Computed values

Compound  System  Functional  Shortest distance from the molecule's Cl to the surface's W [Å]  Shortest distance from the molecule's Al to the surface's W [Å]  Height of the precursor's Al above the undisturbed layer's top heavy atom [Å]  Net Bader charge of the adsorbed molecule [e]
clean W(110) surface  AlCl3 adsorbed on a full inhibitor layer of aniline (bound by aniline → C6H6N* + ½ H2; 2.0 per nm²), less one molecule per cell,, 1.48 nm² surface unit cell  r²SCAN+rVV10  2.67  2.66  -0.1  -0.49